At the r²SCAN ΔSCF on r²SCAN+rVV10 geometries level, an F atom (bonded to C; one of 6 alike) of gaseous hexafluoroethane (C2F6) (single molecule in vacuum) shows a F 1s BE (vs. E$_{vac}$, one-point calibration to experiment) of 695.13 eV, a chemical shift ΔE$_b$ of the fluorine 1s binding energy relative to fluorine bonded to hydrogen in HF vapour of 0.82 eV, a ΔBE_initial(F 1s) vs. F bonded to H in HF(g) of 2.05 eV and an electronic relaxation part of the fluorine 1s XPS shift, referenced to F attached to H in HF vapour of -1.23 eV. According to HSE06 on r²SCAN geometries, an O atom (bonded to 1 Ga and 2 Zn at 1.81 to 1.92 Å) in amorphous oxide with a metal composition of In:Ga:Zn = 1:3:2 (pristine, quenched model 5) (remark: such values missed their lab check; a learned potential made the glass) has an electric quadrupole coupling constant C_Q of the O-17 nucleus of 3.92 MHz. At the PBE0-D3(BJ)//ωB97X-D3(BJ) level, gaseous RhO⁺ (triplet, cation of: rhodium monoxide) shows a relative electronic energy of the quintet state (triplet = 0) of 0.36 eV. According to optB88-vdW//rev-vdW-DF2, the loss of one H atom from adsorbed CH$_3$NCH$_2$ to the Hf/N-terminated HfN(100) surface, leaving CH$_3$NCH* and H* (remark: the same calculation in rev-vdW-DF2 missed its lab check; the program warned about an electronic state) has a barrier height from the adsorbed reactant to the transition state of 0.72 eV and a TS energy vs. gas-phase reactant of -1.43 eV. According to ωB97X-D3(BJ), gaseous Ru(cyclo[CHCHCHCHN])(OSi(NH2)3) has a permanent electric dipole moment (μ) of 1.98 D. At the r²SCAN+rVV10 level, a single Ag adatom on a WSe$_2$ monolayer (remark: this method missed its lab check on metal adatoms) shows an adatom adsorption energy E$_{ads}$ (gas-phase atom as zero, negative if bound) of -0.708 eV. According to HSE06 on r²SCAN geometries, an O atom (bonded to 3 In and 1 Zn; 2.82 Å from the defect) at an O vacancy holding one H (charge +1; as H on metal; the missing O was bonded to 2 In and 2 Zn; nearest metals Zn at 1.9 Å, In at 2.0 Å, In at 2.2 Å, Zn at 2.4 Å and Zn at 3.0 Å) in amorphous oxide with a metal composition of In:Ga:Zn = 5:1:6 (remark: such values missed their lab check; a learned potential made the glass) has an electric quadrupole coupling constant C_Q of the O-17 nucleus of -2.34 MHz. According to BEEF-vdW on rev-vdW-DF2 geometries, an ordered monolayer of the phosphonic acid C4H11O3P (R-PO(OH)2 → RPO3H* + H*, R = butyl, H* on a surface anion) on bare anatase TiO$_2$(101) slab (packing density 5.17 molecules/nm², 2 per supercell) (remark: this kind of calculation missed its lab check; such changes were mostly too negative; protons moved, so the layer isn't quite the equation's product) has a surface-dipole contribution to the work function change on coating (vacuum-level step, no band bending) of -1.46 eV. At the LAK on r²SCAN geometries level, a Zn atom (neighbours O at 1.94, 1.95, 1.96 and 2.09 Å; nearest metal Zn at 2.91 Å; 2.46 Å from the defect) at interstitial H (charge +1; as a hydroxyl; nearest metals Zn at 2.4 Å, Zn at 2.5 Å, Zn at 2.5 Å, Zn at 2.6 Å and Zn at 2.7 Å) in amorphous In-Zn oxide (In:Zn = 1:5) (remark: such values missed their lab check; a learned potential made the glass; includes a lasting rearrangement of the glass) shows a ⁶⁷Zn quadrupolar coupling constant C_Q of 17.7 MHz and an asymmetry parameter of the nuclear quadrupole interaction of 0.14. At the PBEsol on r²SCAN geometries level, 1/2[1$\bar{1}$0](111) slip in zinc selenide (F$\bar{4}$3m) (on the shuffle plane, hole density n$_h$ = 10×10²⁰ /cm³ (free carriers)) (remark: not checked against measurements) shows an unstable stacking fault energy γ$_{usf}$ with in-plane relaxation also allowed of 696 mJ/m². At the scalar-relativistic LDA level, an isolated pair of neutral Sc and Fe atoms (lowest electronic state found, head-on collision, by centre-of-mass energy) (remark: not checked against measurements) shows an apsis of the collision at 1 eV of 1.341 Å, an apsis of the collision at 3 eV of 1.303 Å, an apsis of the collision at 10 eV of 1.213 Å, an apsis of the collision at 30 eV of 1.074 Å, an apsis of the collision at 100 eV of 0.872 Å and an apsis of the collision at 300 eV of 0.687 Å. At the LAK on r²SCAN geometries level, an In atom (bonded to 5 O at 2.04 to 2.17 Å) in amorphous oxide with a metal composition of In:Ga:Zn = 2:1:1 (pristine, quenched model 2) (remark: such values missed their lab check, which had only other elements; a learned potential made the glass) shows a ¹¹⁵In nuclear quadrupole coupling constant (C_Q) of 223 MHz. According to ωB97M-V//ωB97X-D3(BJ), the dissociative attachment of a free electron to PbCl$_4$ (gas phase, products PbCl$_3$⁻ and Cl) (remark: not checked against measurements) has a minimum energy thermochemically required for the reaction at 0 K of -2.22 eV. At the G₀W₀@r²SCAN + r²SCAN relaxation energies level, Ce on Li's site in ferroelectric LiNbO3 (R3c) (remark: a charge may not be stable; less sure for a partly filled d or f shell; the host's gap is unsure; a doubtful quasiparticle; not converged with the cell's size; not checked against measurements) shows a (1+/2+) CTL above the VBM of 4.51 eV. At the LAK on r²SCAN geometries level, an O atom (bonded to 1 In, 1 Ga and 2 Zn at 1.97 to 2.12 Å) in amorphous oxide with a metal composition of In:Ga:Zn = 2:1:2 (pristine, quenched model 4) (remark: such values missed their lab check; a learned potential made the glass) shows an electric quadrupole coupling constant C_Q of the O-17 nucleus of 2.08 MHz. At the BEEF-vdW on rescaled rev-vdW-DF2 geometries level, a single Ge_Rh defect on a site 0.7 Å under the stepped (211) surface of Rh (remark: the same calculation in rev-vdW-DF2 missed its lab check on pure metals) shows a Ge_Rh defect formation energy with chemical potentials from solid Ge and solid Rh of -1.71 eV and an energy of segregation from the corresponding site 4.5 Å deep to this site (negative if favorable) of -1.11 eV. According to ωB97M-V//ωB97X-D3(BJ), Te(NH$_2$)⁺ formation from gas-phase TeCl(NH$_2$) (e⁻ + TeCl(NH$_2$) → Te(NH$_2$)⁺ + Cl + 2e⁻) (remark: not checked against measurements; a ground state's spin is unsure) has a minimum energy thermochemically required for the reaction at 0 K of 10.91 eV. According to transition-state theory on r²SCAN+rVV10, the reaction HfCp(NMe2)3 → Hf(C5H5)(NMe2)2* + NMe2* (opening one of the surface's Si-O bonds; HfCp(NMe2)3 = (cyclopentadienyl)tris(dimethylamido)hafnium) on fluorine-functionalized amorphous SiO$_2$ at a coverage of 4.1 F/nm² (1.45 nm² surface unit cell, gas-phase pressure of 10 Pa) (remark: this method missed its lab check on sticking probabilities; one patch of a glass that a learned potential made; the slab has a lower form; with estimated vibrations) has a log10 of the prefactor of the reaction from the adsorbed state in s⁻¹ at 250 °C of 13.1 and a base-10 logarithm of the unimolecular rate constant from the adsorbed state in s⁻¹ at 250 °C of 12.9. According to r²SCAN ΔSCF on r²SCAN+rVV10 geometries, an O atom (in C3H6O2; bonded to H and C) of reacted EtCOOH (inserted into a surface Si-Si bond) on Si(100)-(2×1):H with H–Si–Si–H dimers (adsorption density 0.85 nm⁻²) (remark: not checked against measurements; other products may be lower) has a core-level O 1s binding-energy shift (relative to O bonded to H and C in gaseous EtCOOH) of -2.47 eV, an initial-state part of the O 1s shift (relative to O bonded to H and C in gaseous EtCOOH) of -0.32 eV and a final-state (screening) part of the O 1s shift (relative to O bonded to H and C in gaseous EtCOOH) of -2.15 eV. At the HSE06 on r²SCAN geometries level, an O atom (bonded to 4 Zn; 3.15 Å from the defect) at an O vacancy holding two H (charge +2; as one H on metal and a hydroxyl; the missing O was bonded to 1 Ga and 2 Zn; nearest metals Ga at 1.8 Å, Zn at 1.9 Å, Zn at 2.9 Å, Ga at 3.3 Å and Zn at 3.4 Å) in amorphous oxide with a metal composition of In:Ga:Zn = 1:1:4 (remark: such values missed their lab check; a learned potential made the glass) shows an electric quadrupole coupling constant C_Q of the O-17 nucleus of 1.64 MHz. According to rev-vdW-DF2, pseudomorphic Al on Pd(100) (remark: the same calculation in r2SCAN+rVV10 missed its lab check on wetting) has an energy per atom to add ML 1, referenced to strain-free bulk metal (negative if wetting) of -1.26 eV, a formation energy per atom of monolayer 2 relative to the unstrained bulk metal of -0.24 eV, a formation energy per atom of monolayer 3 relative to the unstrained bulk metal of -0.01 eV, a Δγ = (E$_{ML}$/sub − E$_{sub}$ − N E$_{bulk}$)/A of -2.63 J/m2, a cohesive energy per atom of the first monolayer on the substrate, including film–substrate bonding, vs. free atoms (positive = bound) of 4.60 eV and an energy of the substrate-capped first monolayer relative to the uncapped overlayer, per film atom of -1.18 eV. At the rev-vdW-DF2//r²SCAN+rVV10 level, the etch step *MoF + *F → MoF2(g) (the Mo is an adatom, and takes F from the terrace) on (110) surface of molybdenum carrying 3.6 F per nm² on the terrace (in-plane supercell area: 1.12 nm2) (remark: not checked against measurements) shows a reaction energy to the adsorbed products, before desorption of 0.18 eV and a reaction energy to the adsorbed product in its lowest form found of -0.27 eV. At the RPBE + transition-state theory with a kT/h prefactor level, a C dangling bond back-bonded to three Si atoms near the interface of SiO$_2$ on the polar (0001) and (000-1) faces of 4H-SiC (0.8 Å into the 4H-SiC from interface 2, the C face, (000-1), of 4H-SiC against SiO2, total charge 0, reaction: C-H → bare C + H in a nearby bond) (remark: one path at one site in one model; the same calculation in HSE06 missed its lab check) shows a decadic logarithm of the forward rate constant in 1/s, corrected for zero-point energy, at 125 °C of -28.6 and a decadic logarithm of the forward rate constant in 1/s, corrected for zero-point energy, at 400 °C of -11.4. At the HSE06 level, interstitial aluminum in indium phosphide (charge state +3) shows an Al self-force constant (same in all directions) of 7.9 eV/Å².